## Cl adsorbed on clean Si(111)-2×2 (adatom and rest-atom structure), 1.3 atoms/nm², reaction 1/2 Cl2(g) → Cl(surface), surface unit cell of 1.53 nm²
HSE06//r2SCAN+rVV10 results
remark: r2SCAN+rVV10 missed its lab check on metals
mean ΔE_rxn from zero up to this coverage: -2.63 eV

## MIM structure with a monoclinic HfO2(010) dielectric and TiN(001) electrodes, N atom (bonded to 6 Ti at 2.02 to 2.15 Å; 3.0 Å from the defect's centre; 2.1 Å into the electrode from the electrode's outer plane) at C on N's site (in the electrode's outer plane) in a stack
PBEsol ΔSCF on r2SCAN geometries results
remark: atoms' shifts narrowly missed their lab check; one small model of the interface; the stack has a lower, rebuilt form
N 1s core-electron binding energy (CEBE) from the Fermi level, with one-line calibration to experiment: 397.42 eV
ΔBE of N 1s (reference: mean line inside the electrode, defect absent): 0.16 eV
nitrogen 1s chemical shift excluding final-state screening, referred to the average photoemission line inside the electrode when the defect is not present: 0.10 eV
total minus initial-state N 1s core-level shift, both measured from the mean line inside the electrode in the defect-free model: 0.06 eV

## SiO2 on Si(001) under 1.5% biaxial compression, Si atom (bonded to 1 O at 1.62 Å and 3 Si at 2.31 to 2.32 Å; bonded to the added O; 8.7 Å into the Si from the other interface) at interstitial O (charge 0; 8.1 Å into the Si from the interface) in a stack
PBEsol ΔSCF on HSE06 geometries results
remark: atoms' shifts narrowly missed their lab check; one small model of the interface; the frozen core made Si's shifts 12% too large in test molecules
Si 2p binding energy minus its mean over interior atoms of the silicon without the defect: 0.50 eV
initial-state part of ΔEB(Si 2p) w.r.t. the mean EB of interior sites in the Si with the defect absent: 0.23 eV
final-state contribution to the Si 2p core-level shift relative to the mean line inside defect-free Si: 0.27 eV

## SiCl2N(CH3)2(a) → SiClN(CH3)2(a) + Cl(a) on the Si-terminated (110) face of Mo5Si3
r2SCAN+rVV10//rev-vdW-DF2 results
remark: the same calculation in rev-vdW-DF2 missed its lab check
forward barrier Ea,fwd, referenced to the adsorbed reactant: 0.52 eV

## amorphous InGaZnO4 with 6.9 OH/nm², band of the O-C stretch of CH bonded to two C and O (mixed with the C-C stretch of CH3 bonded to C; one mode per cell) at the reacting site before the step O-AlMe(OiPr)* + H2O → O-Al(OH)(OiPr)* + CH4 (earlier: AlMe2(OiPr) monomer binds at O-H and loses Me as CH4), 1.2 nm² supercell
rev-vdW-DF2 results
remark: not checked against measurements; one small patch, and a learned potential made the glass
out-of-plane IR intensity per cell: 17 km/mol

## Pca2₁ HfO2 with 3.12% La on cation sites and 1.56% H on anion sites, unstressed, a single quasi-random Hf31LaO63H supercell, uniform P reversal in which polar and spacer layers trade places
DFT-PBEsol results
remark: not checked against measurements
energy difference between the reversed and initial states at fixed dopant positions: 14.3 meV per formula unit
Psp (half the switching charge along c): 52.4 μC/cm²

## bare Ge(100), with buckled dimers (p(2×2)), Ti atom (bonded to 4 N, and to Ge of the surface) of intact adsorbed Ti(NMe2)4, coverage 0.78 per nm²
PBEsol ΔSCF on r2SCAN+rVV10 geometries results
remark: not checked against measurements; less sure, as electrons probably drifted into a level that the hole pulls down; less sure for a transition metal in a compound
core-level Ti 2p3/2 binding-energy shift (relative to Ti bonded to 4 N in gaseous Ti(NMe2)4): -0.06 eV

## monoclinic hafnium dioxide in No. 14, Ta-Ca pair (Ta_Hf–Ca_Hf), net charge -1 e
DFT (r2SCAN) results
remark: such values missed their lab check
initial-state O 1s core-level shift ΔEB with respect to the perfect crystal for the atom at 1.3 Å from the defect centre: -0.21 eV
initial-state O 1s core-level shift ΔEB with respect to the perfect crystal for the atom at 1.4 Å from the defect centre: 0.04 eV
initial-state O 1s core-level shift ΔEB with respect to the perfect crystal for the atom at 2.4 Å from the defect centre: 0.35 eV
initial-state O 1s core-level shift ΔEB with respect to the perfect crystal for the atom at 2.6 Å from the defect centre: -0.88 eV
initial-state O 1s core-level shift ΔEB with respect to the perfect crystal for the atom at 2.7 Å from the defect centre: -0.11 eV
initial-state O 1s core-level shift ΔEB with respect to the perfect crystal for the atom at 2.8 Å from the defect centre: -0.48 eV

## Si-terminated PtSi(011) (axes b < a < c) with 17.7 Pt per nm² preadsorbed plus adsorbed atomic I, 1.58 nm² surface supercell
r2SCAN+rVV10//rev-vdW-DF2 results
remark: the same calculation in rev-vdW-DF2 missed its lab check on clean surfaces
E_ads (negative if bound): -2.92 eV
change in E_ads with respect to the pristine surface (positive = less strongly bound): -0.04 eV

## clean Cu(111), band of the skeletal bend at CH bonded to two C and Cu (2 modes per cell) at the reacting site after the step RuCp2 → Ru(C5H5)* + C5H5*, 0.9 nm² supercell
DFT-PBEsol results
remark: such values missed their lab check in r2SCAN+rVV10; the product may have lower forms
intensity-weighted mean harmonic frequency: 580 cm^-1

## a free-standing (001) film of 6 cation layers cut from antipolar orthorhombic (Pbca) Hf0.5Zr0.5O2, indexed on a 10.0 × 5.2 × 5.1 Å cell, Hf and Zr in alternate planes, bare, doped with 1 Sr for Hf and 1 O vacancy per 53 Å² cell, dopants in the second cation layer
PBEsol on r2SCAN+rVV10 geometries results
remark: the same calculation in r2SCAN+rVV10 missed its lab check; includes a lasting rearrangement of the host; the doped film is only metastable with the dopants in the middle; includes a rearrangement of a face with the dopants in the middle
E_seg, energy with the dopant at the segregated site minus that with it at the film center: -1.180 eV per Sr

## zinc blende AlN co-doped with 12.5% Be and 12.5% Sn on the cation sites, cell and ions relaxed to zero stress, single Al36Be6Sn6N48 SQS cell
DFT (LDA) results
remark: not checked against measurements
energy above the wurtzite phase: 2.6 meV per formula unit

## hydroxylated α-Al2O3(0001), with 15.3 bridging OH per nm², reaction O-H* + Al(iPr)3 → O-Al(iPr)2* + C3H8 (first ligand exchange), 1.37 nm² cell
HSE06-D3(BJ)//r2SCAN+rVV10 results
remark: r2SCAN+rVV10 missed its lab check on barriers; the saddle covers only part of the step
activation energy from the adsorbed state: 0.81 eV
E(TS) − E(separated reactants): -0.91 eV
E(TS) − E(adsorbed products): 2.43 eV
largest energy rise from any state to any later state along the reaction coordinate, including product desorption: 0.81 eV

## polar Pca2_1 HfO2(111) slab between the (0001) faces of two ruthenium electrodes shorted together, 6 cation planes thick, hcp Ru strained to fit the film, abrupt single-domain model, polarization counted from cubic fluorite, with 1/2 O removed and 1/2 F added for each outermost cation at its top interface, polarized toward the top interface
PBEsol with a finer k-mesh on r2SCAN+rVV10 geometries results
remark: not checked against measurements; includes any change in the interface's reconstruction
energy change from the stoichiometric interface (relative to O2 and F2 at 0 K, uncorrected): -0.05 eV per O replaced

## third transition state in the aqueous cleavage of the Si-Si bond of Si(SiH3)F2-SiH3 (a cluster model of silicon) by F⁻, 6 further explicit waters, etchant at 1 mol/L, associative path; at this point: H transfer
B3LYP-D4/C-PCM results
interatomic distance r(Si-Si) for the bond to the departing group: 4.709 Å
magnitude of the imaginary frequency ν‡: 513 cm^-1

## clean Pt(111), reaction Ti(NMe2)4 → Ti(NMe2)3* + NMe2* (dissociative adsorption), surface cell area 1.07 nm²
r2SCAN+rVV10 results
remark: this method missed its lab check on barriers; a higher saddle may lie on the way; its electronic state is in doubt; other bonds change too; the saddle covers only a later part of the step
activation energy from the adsorbed state: 0.64 eV
apparent barrier referenced to separated reactants: -2.93 eV
effective energy barrier (largest climb from any state to any later state on the path): 0.64 eV

## In dangling bond (backed by two P and one O) with Si in place of the In near the interface of Al2O3 on In-terminated InP(001), InP side, 0.4 Å from interface 1, i.e. the upper (001) face of InP with cation termination meeting Al2O3
TASK results
remark: one site in one model; one charge is only metastable; the defect moves or rebonds away from this site; a nearby site is lower; a lower state of another sort isn't counted; the same calculation in HSE06 missed its lab check
ε(0/-2) − E_VBM, InP: 2.33 eV
ε(-1/-2) − E_VBM, InP: 1.95 eV

## β-Ga2O3 in C2/m, Al on Ga's site next to a vacancy of O, on the Ga site with 6 O neighbours at a mean 2.00 Å and the O site with 3 Ga neighbours at a mean 1.87 Å, net spin 1 μB at charge +1 and 0 μB at charge 0, in a metastable form at charge +1
DFT (r2SCAN) results
remark: one charge is never the lowest (negative U); the pair isn't bound at some charges; such energies were too low in their lab check
vertical emission energy for radiative electron capture at charge state +1: 0.56 eV
vertical photoionization energy for electron emission from charge state 0: 2.94 eV

## amorphous In-Zn mixed oxide with a molar In-to-Zn ratio of 1:5, O atom (bonded to 1 In and 3 Zn; 3.24 Å from the defect) at interstitial H (charge +1; as a hydroxyl; nearest metals Zn at 2.3 Å, Zn at 2.4 Å, Zn at 2.5 Å, Zn at 2.5 Å and Zn at 2.8 Å)
DFT (r2SCAN) results
remark: not checked against measurements; a learned potential made the glass; without the cell's charged background, about 0.2 eV higher per unit of positive charge; with the core hole its sign may differ
initial-state contribution to the O 1s binding energy shift from the average over O atoms in the defect-free film: 0.11 eV
O 1s binding energy shift without final-state effects, relative to the same atom in the absence of the defect: 0.06 eV

## amorphous Ga-Zn mixed oxide with a molar Ga-to-Zn ratio of 5:1, Ga atom (bonded to 4 O and 1 H; to 5 O without the defect; 1.99 Å from the defect) at an O vacancy holding two H (charge +2; as one H on metal and a hydroxyl; the missing O was bonded to 3 Ga; nearest metals Ga at 1.8 Å, Ga at 2.0 Å, Ga at 2.2 Å, Ga at 3.1 Å and Zn at 3.6 Å)
HSE06 on r2SCAN geometries results
remark: such values missed their lab check; a learned potential made the glass
gallium-71 quadrupolar coupling C_Q: -19.2 MHz

## amorphous In-Zn mixed oxide with a molar In-to-Zn ratio of 1:3, O atom (bonded to 1 In and 2 Zn; to 1 In and 3 Zn without the defect; 2.95 Å from the defect) at an O vacancy with one H 3.5 Å away (charge -1; as H on metal; the missing O was bonded to 1 In and 3 Zn; the metals nearest to the vacant site are Zn at 1.5 Å, Zn at 2.0 Å, Zn at 2.1 Å, In at 2.1 Å and In at 3.5 Å)
DFT (r2SCAN) results
remark: such values missed their lab check; a learned potential made the glass; it may ionize in a larger cell; metals trap two of the electrons, and in HSE06 such forms are almost never as stable as charge +1
nuclear quadrupole coupling constant C_Q of ¹⁷O: -2.97 MHz
electric field gradient asymmetry parameter: 0.82

## 4H-carborundum, Os on the Si site (Os_Si), 4H polytype, charge +1, spin 1/2, on the quasi-cubic site of Si, about Cs symmetry, nucleus: Si with 4 C at 1.87 to 1.91 Å, 3.11 Å from the atom with the most spin, mean of 4 alike
hybrid DFT (HSE06) results
remark: the isotropic part lacks core polarization
smallest-magnitude principal value of the ²⁹Si hyperfine tensor: -24.4 MHz
²⁹Si A-tensor principal component of second-largest magnitude: -24.6 MHz
largest-magnitude principal component of A(²⁹Si): -36.2 MHz

## amorphous In-Ga oxide (In:Ga = 1:2), O atom (of a hydroxyl; neighbours Ga at 2.08 Å (which has 5 O), Ga at 2.13 Å (5 O), In at 2.20 Å (6 O); H at 1.000 Å; 1.0 Å from the defect) at interstitial H (charge +1; as a hydroxyl; nearest metals In at 2.5 Å, In at 2.5 Å, In at 2.7 Å, Ga at 2.7 Å and Ga at 2.7 Å), 1 eV broadening, energy scale calibrated to ZnO's measured peak
r2SCAN with a full core hole results
remark: such values missed their lab check; a learned potential made the glass
O K-edge onset energy (σ = 0.25 Mb): 533.60 eV
spectral centroid Ec of the oxygen K-edge absorption in the range 528 to 548 eV: 539.85 eV
O K-edge XAS peak position (1st of 2 peaks): 535.0 eV
energy of the 2nd of 2 peaks in the O K-edge XANES: 540.5 eV

## gaseous GaCl2(StBu), name: (tert-butanethiolato)dichlorogallium
G0W0@ωB97X-D3(BJ)//ωB97X-D3(BJ) results
remark: not checked against measurements
IE of occupied level 8, numbered from the top with degenerate levels merged: 12.6 eV
IE of occupied level 9, numbered from the top with degenerate levels merged: 13.1 eV
IE of occupied level 10, numbered from the top with degenerate levels merged: 13.7 eV
IE of occupied level 11, numbered from the top with degenerate levels merged: 14.4 eV
IE of occupied level 12, numbered from the top with degenerate levels merged: 15.2 eV
IE of occupied level 13, numbered from the top with degenerate levels merged: 15.7 eV